In$_4$AlAs$_5$ [I$\bar{4}$m2, #119] was studied in HSE06 hybrid DFT, where its calculated band-gap energy equals 0.9 eV.
titanium [Fm$\bar{3}$m, #225] was studied in DFT (PBE), where its elastic constant C$_{44}$ equals 59.45 GPa.
Within DFT (PBE), NiAl3 [R-3m] (+0.75% biaxial strain in the (0001) plane) is found to have a density of electronic states g(E) within roughly 0.2 eV on either side of the Fermi level of 0.316 states/eV per atom.
Within rSCAN, Al2WMo [C2/m] (+2% biaxial strain in the (001) plane) is found to have a calculated band-gap energy of 0.0 eV.